Simulation summary

Formula & Space group & Case & Method & Remark & Result \\
\hline
rhombohedral Bi2Se3 & R-3m & interstitial N, with the pure elements as reservoirs & rev-vdW-DF2 with HSE06 band edges & a lower state may be missing; not checked against measurements & E_form (EF at midgap) 2.78 eV; most stable charge state with the Fermi level at midgap -1 e \\
reaction Ir(C2H4)2(acac)* → Ir(CH3C(O)CC(CH3)O)(C2H4)2* + H* on Ir(211) precovered with 2.2 B per nm² & - & 1.82 nm² cell, acac: acetylacetonate & rev-vdW-DF2 & this method missed its lab check on clean surfaces' barriers & ETS relative to the gas-phase reactant -2.60 eV; ΔETS relative to the clean surface (gas-phase reference for both) -0.24 eV \\
gaseous SiOCl & - & name: chlorooxosilicon & binary-encounter-Bethe (BEB) theory on G0W0 levels//ωB97X-D3(BJ) & this method missed its lab check & peak value of the total electron ionisation cross-section Q_ion 7.81 Å² \\
O-site N near the a-Al2O3/a-InGaZnO4 interface & - & 6.6 Å into the amorphous InGaZnO4 from interface 2, at a site bonded to 2 Ga + 1 In + 1 Zn & HSE06 & one site in one model & integrated spin density in charge state 0 1 μB; nearest-neighbor distance of the N atom, to Ga, charge state 0 1.937 Å; IAO charge on the nitrogen atom (q = 0) -0.83 e; maximum Hirshfeld spin moment on a single atom (N), charge state 0 0.60 μB \\
bare (110) surface of RuAl & - & ordered monolayer of the phosphonic acid C11H26NO3P (R-PO(OH)2 → RPO3H* + ½ H2, R = 11-aminoundecyl) & r2SCAN+rVV10 on rev-vdW-DF2 geometries & not checked against measurements; r2SCAN+rVV10's magnetism here may be an artefact; a small difference, which magnifies errors & differential reaction energy per molecule from 3.19 to 3.99 molecules/nm² (negative = favorable) -2.5 eV \\
bare hexagonal La2O3(0001) & - & ordered monolayer of the alcohol C4H10O (R-OH → RO* + H*, R = butyl, H* on a surface anion), 3.74 molecules per nm², 2 per cell & rev-vdW-DF2 & not checked against measurements; includes a rearrangement of the surface & energy change per molecule on reaction of the gas with the uncoated surface (negative if energy is released) -1.43 eV; reaction energy per unit area relative to the uncoated surface and gas-phase molecules (negative = favorable) -5.3 eV/nm² \\
a-InGaZnO (In:Ga:Zn = 1:1:2) & - & O vacancy (charge +2) & r²SCAN & not checked against measurements; a learned potential made the glass; with the core hole its sign may differ; some sites aren't minima in HSE06; most sites include a lasting rearrangement of the glass & scatter (1σ) of the initial-state O 1s binding-energy shift among 35 sites, each averaged over the O within 4 Å of the defect, relative to the same atoms without it 0.15 eV \\
nonpolar orthorhombic Pbcn polymorph of Hf0.5Zr0.5O2 in which Sc occupies 3.12% of the metal positions and H occupies 1.56% of the anion positions & - & stress-free, one quasi-random Zr16Hf15ScO63H cell & r2SCAN+rVV10 & - & mean atomic charge of Sc from Bader analysis 2.12 e; mean atomic charge of Hf from Bader analysis 2.73 e; mean atomic charge of Zr from Bader analysis 2.70 e; mean atomic charge of O from Bader analysis -1.36 e; mean atomic charge of H from Bader analysis -0.67 e \\
one V atom on free-standing monolayer GaSe with one Se vacancy in the upper face & - & - & r2SCAN+rVV10 & this method missed its lab check & −ΔE_ads at the most stable site, relative to the free atom 4.34 eV; ETS (through-sheet penetration, free atom = 0) -1.51 eV; most favorable site energy measured from bulk vanadium 0.57 eV; transition-state energy for passing through the sheet, relative to bulk V 3.40 eV; energy at the most stable site relative to an adatom on the pristine sheet -3.27 eV; relative energy of the pass-through transition state (zero: adatom on pristine sheet) -0.44 eV \\
interstitial H in amorphous In-Ga-Mg oxide (In:Ga:Mg = 1:1:1) & - & 154-atom sample no. 3 & r²SCAN & a learned potential made the glass; not checked against measurements & mean O-site energy relative to the most stable form identified, over all O sites, +1 charge state 1.02 eV; energy standard deviation across all O sites, charge +1 0.33 eV \\
bixbyite In2O3 & Ia-3 & Al–Mo complex (Al(In)–Mo(In)), charge +2, spin 1/2, on the In site with 6 O at a mean 2.18 Å and the In site with 6 O at a mean 2.19 Å, about C1 symmetry, nucleus: In with 6 O at 2.12 to 2.38 Å, 3.35 Å from the atom with the most spin & HSE06 & rough, as it's sensitive to the k-mesh; the isotropic part lacks core polarization & smallest-magnitude principal value of the ¹¹⁵In hyperfine tensor 35.8 MHz; A(¹¹⁵In) principal value (second largest in magnitude) 35.8 MHz; ¹¹⁵In hyperfine A-tensor eigenvalue with the largest absolute value 37.3 MHz \\
periodic (111) heterostructure of alternating CaTiO3 and CaHfO3 perovskite layers & - & 3 and 1 cation planes in turn, stress-free, space group P21/c & r2SCAN+rVV10 & not checked against measurements & normalised weight w_O at the valence band edge 0.95; Ti-projected weight of the conduction band edge 0.88; O-projected weight of the conduction band edge 0.06; Hf-projected weight of the conduction band edge 0.05 \\
a Ga vacancy near the interface of SiO2 on the polar faces of GaN & - & 1.2 Å into the GaN from interface 2, the N face, (000-1), of GaN against SiO2, at a site bonded to 4 N, Fermi level at the VBM of GaN, against α-Ga & r²SCAN & one site in one model; the defect moves or rebonds away from this site; not checked against measurements & formation energy, charge state -1 7.22 eV; formation energy, charge state -2 8.57 eV \\
substitutional Mo at a top-layer Al site of the Al-terminated NiAl(100) surface & - & - & rev-vdW-DF2 & this method missed its lab check on pure metals & energy of segregation from the corresponding site 5.7 Å deep to this site (negative if favorable) -0.32 eV \\
4H-SiC & P63mc & O on C's site next to Ti on Si's site, 4H polytype, charge +2, on the C site with 4 Si at 1.88 to 1.90 Å and the Si site with 4 C at 1.88 to 1.89 Å, atom: O with 3 Si at 1.95 to 1.97 Å and 1 Ti at 2.05 Å, part of the defect & r²SCAN & - & ground-state Bader charge of O -1.62 e \\
O-deficient site (V_O) with added H close to the a-La2O3/a-SiO2 interface & - & 1.8 Å into the amorphous La2O3 from interface 1 & r²SCAN & one site in one model; a metastable level in HSE06; the glass itself may hold the carrier; the passivant doesn't stay bonded at the defect; a nearby site is lower; a lower state of another sort isn't counted; includes a wider rearrangement of the stack; an unsure charge correction; the same calculation in HSE06 missed its lab check & +3/+2 trap level above the valence band edge of amorphous La2O3 3.51 eV \\
V_O near an interface of Hf0.5Zr0.5O2/SiO2/Si(001) & - & 2.1 Å into the amorphous SiO2 from interface 2, the first interface of SiO2 with Hf0.5Zr0.5O2, at a site bonded to 2 Si, Fermi level at the VBM of Si, against O2 molecules & HSE06 & one site in one model; includes a wider rearrangement of the stack; not converged with the cell's size; not checked against measurements & formation energy, charge state +1 5.62 eV \\
Si(100)-(2×1), with one Cl on each dimer atom & - & band of the Si-Cl stretch of Cl bonded to Si (the higher in wavenumber of 2 such; one mode per cell), 1.2 nm² cell & rev-vdW-DF2 & - & mean bond length ⟨r⟩ of the stretching bonds 2.074 Å \\
gaseous AsH2(NEtMe) & - & name: (ethylmethylamino)arsine & binary-encounter-Bethe (BEB) theory on G0W0 levels//ωB97X-D3(BJ) & not checked against measurements & peak position of the electron-impact ionization cross section 69 eV \\
initially bare rutile GeO2(110), after adsorbing 2.8 HF per nm² & - & 1.07 nm² cell & r2SCAN+rVV10 & sensitive to the slab's thickness & mean Bader charge per added fluorine atom bonded to 1 Ge -0.74 e; ⟨d(F–Ge)⟩ for added F bonded to 1 Ge 1.772 Å \\
migration of atomic hydrogen out toward the Al-terminated (001) face of θ-phase CuAl2 & - & 1.4 H atoms/nm², from its most stable site 2.15 to 5 Å deep to that up to 2.15 Å deep, no tunneling & rev-vdW-DF2 + harmonic transition-state theory & not checked against measurements & base-10 logarithm of the rate constant in s⁻¹ at 200 °C 10.5; base-10 logarithm of the rate constant in s⁻¹ at 300 °C 10.9; base-10 logarithm of the rate constant in s⁻¹ at 400 °C 11.3 \\
Ru(EtCp)2 adsorbed on bare β-Si3N4(0001) & - & coverage 0.67 per nm², intact & ωB97M-V//r2SCAN+rVV10 & not checked against measurements; partly dissociated, with a bond stretched by over 18%; the surface is metastable, as it has a lower form & energy of adsorption, negative when adsorption is favorable -3.42 eV \\
TiN & Fm-3m & periodically ordered alloy containing 1 Fe_Ti per 8 Ti lattice sites, neutral Ti7FeN8 cell of symmetry Fm-3m, in tension along [100], other stresses relaxed & r²SCAN & - & [010] lateral strain at a longitudinal tensile strain of 15% -2.2 %; [010] lateral strain at a longitudinal tensile strain of 17.5% -2.5 %; [010] lateral strain at a longitudinal tensile strain of 20% -2.9 % \\
ordered Mg0.75Cd0.25Te & P-43m & Ni substitutional on Cd (Ni(Cd)), an ordered alloy & DD-RSH-CAM & spin-orbit coupling matters here, and is left out; less sure for a partly filled d or f shell; this method missed its lab check & charge-state transition level (1-/0) referenced to the VBM 3.18 eV; charge-state transition level (1-/0) under the CBM 0.18 eV \\